{"compound": "SiCl₄ on the Co/Si-terminated (100) surface of CoSi at an initial PF₃ coverage of 3.4 nm⁻²", "system": "lateral cell area: 1.17 nm²", "method": "rev-vdW-DF2", "adsorbate net charge from Bader charge analysis [e]": 0.04, "change in surface work function after adsorption [eV]": -0.46, "upper end of the adsorbate's harmonic vibrational spectrum [1/cm]": 603}
{"compound": "AsH₃ adsorbed on the hydroxylated bixbyite In₂O₃ (111) surface (3.4 bridging OH nm⁻²)", "system": "molecularly adsorbed at 0.56 per nm²", "method": "r²SCAN+rVV10", "Q_Bader(adsorbate), net [e]": 0.10, "E_vac(after adsorption) − E_vac(before adsorption) [eV]": -0.13}
{"compound": "Cl₂-adsorbed hydroxylated wurtzite ZnO(0001) slab with 5.6 bridging OH/nm²", "system": "molecularly adsorbed at 0.92 per nm²", "method": "r²SCAN+rVV10", "remark": "partly dissociated, with a bond stretched by over 18%; the slab has an unscreened polarization field; at best metastable, as a reacted form is lower in r2SCAN+rVV10; a bond of the surface opens", "Q_Bader(adsorbate), net [e]": -0.42, "E_vac(after adsorption) − E_vac(before adsorption) [eV]": 0.74}
{"compound": "SiH₂Cl₂ on Ge(111) terminated by one H atom per surface Ge atom", "system": "molecularly adsorbed at 0.80 per nm²", "method": "r²SCAN+rVV10", "Q_Bader(adsorbate), net [e]": -0.01, "E_vac(after adsorption) − E_vac(before adsorption) [eV]": -0.13}
{"compound": "Ru(acac)3 on Ru(10-15) with 8.9 preadsorbed H atoms per nm²", "system": "1.69 nm² cell, acac: acetylacetonate", "method": "rev-vdW-DF2", "adsorbate net charge from Bader charge analysis [e]": -1.41, "change in surface work function after adsorption [eV]": -1.92, "upper end of the adsorbate's harmonic vibrational spectrum [1/cm]": 3112}
{"compound": "MeSH adsorbed on Si(111), with one H on each top Si atom", "system": "molecularly adsorbed at 0.87 per nm²", "method": "r²SCAN+rVV10", "Q_Bader(adsorbate), net [e]": 0.00, "E_vac(after adsorption) − E_vac(before adsorption) [eV]": 0.01}
{"compound": "CH2C(CH2)NCHC adsorbed on Si-terminated NiSi2(111) precovered with 15.6 Si per nm²", "system": "1.15 nm² cell", "method": "rev-vdW-DF2", "remark": "the surface itself rearranges", "adsorbate net charge from Bader charge analysis [e]": -2.65, "change in surface work function after adsorption [eV]": -0.43, "upper end of the adsorbate's harmonic vibrational spectrum [1/cm]": 3044}
{"compound": "HCOO adsorbed on Ir(211) precovered with 1.6 (Cp) per nm²", "system": "1.82 nm² cell", "method": "rev-vdW-DF2", "adsorbate net charge from Bader charge analysis [e]": -0.56, "change in surface work function after adsorption [eV]": -0.14, "upper end of the adsorbate's harmonic vibrational spectrum [1/cm]": 2962}
{"compound": "Rh(acac)3 on Rh(211) with 5.6 preadsorbed O atoms per nm²", "system": "1.78 nm² cell, acac: acetylacetonate", "method": "rev-vdW-DF2", "adsorbate net charge from Bader charge analysis [e]": 0.29, "change in surface work function after adsorption [eV]": -1.29, "upper end of the adsorbate's harmonic vibrational spectrum [1/cm]": 3118}
{"compound": "NF3 adsorbed on amorphous HfO2 with 6.7 F per nm²", "system": "coverage 0.84 per nm², intact", "method": "r²SCAN+rVV10", "remark": "one small patch, and a learned potential made the glass; the surface is metastable, as it has a lower form; at best metastable, as a reacted form is lower in r2SCAN+rVV10", "Q_Bader(adsorbate), net [e]": 0.00, "E_vac(after adsorption) − E_vac(before adsorption) [eV]": -0.16}
{"compound": "Al(CH₃)₂Cl/Al₃Sc(111) adsorption system (Al/Sc-terminated, precovered with 10.3 Sc atoms nm⁻²)", "system": "lateral cell area: 1.16 nm²", "method": "rev-vdW-DF2", "remark": "the surface itself rearranges; the program warned about an electronic state; an adsorbed state may be short-lived; it may split as it lands", "adsorbate net charge from Bader charge analysis [e]": -1.79, "change in surface work function after adsorption [eV]": -0.12, "upper end of the adsorbate's harmonic vibrational spectrum [1/cm]": 3004}
{"compound": "SiH2CH3 adsorbed on Si-terminated IrSi(011) (axes b < a < c) precovered with 2.5 CH2CHCH2 per nm²", "system": "lateral cell area: 1.57 nm²", "method": "rev-vdW-DF2", "adsorbate net charge from Bader charge analysis [e]": 0.54, "change in surface work function after adsorption [eV]": -0.07, "upper end of the adsorbate's harmonic vibrational spectrum [1/cm]": 3011}
{"compound": "SiHCl₃ adsorbate on the Ti-terminated face of bare TiN(111)", "system": "molecularly adsorbed at 1.08 per nm²", "method": "r²SCAN+rVV10", "remark": "the slab's magnetism is unchecked; the slab's magnetism is probably much exaggerated; at best metastable, as a reacted form is lower in r2SCAN+rVV10", "Q_Bader(adsorbate), net [e]": -0.33, "Φ(with adsorbate) − Φ(without adsorbate) [eV]": -1.23, "size of the Hirshfeld-partitioned spin moment on the adsorbed species [Bohr magnetons]": 0.38}
{"compound": "W(NtBu)2(NMe2)2 adsorbed on bare AlN(10-10)", "system": "molecularly adsorbed at 0.59 per nm²", "method": "r²SCAN+rVV10", "remark": "at best metastable, as a reacted form is lower in r2SCAN+rVV10", "Q_Bader(adsorbate), net [e]": -0.34, "E_vac(after adsorption) − E_vac(before adsorption) [eV]": -0.93}
{"compound": "H₂* on bixbyite Y₂O₃(111) fluorinated with 3.1 bridging F per nm²", "system": "molecularly adsorbed at 0.52 per nm²", "method": "r²SCAN+rVV10", "Q_Bader(adsorbate), net [e]": 0.00, "E_vac(after adsorption) − E_vac(before adsorption) [eV]": -0.02}
{"compound": "SiCH₃ adsorbed on Si-terminated NbSi₂(10-12) precovered with 9.8 C per nm²", "system": "lateral cell area: 1.53 nm²", "method": "rev-vdW-DF2", "remark": "the surface itself rearranges; the layer rearranges into a lower form than its reference; the search may have missed a lower arrangement of the layer; may include a further rebuilding of the surface; the layer is metastable", "adsorbate net charge from Bader charge analysis [e]": 0.23, "change in surface work function after adsorption [eV]": -0.42, "upper end of the adsorbate's harmonic vibrational spectrum [1/cm]": 3034}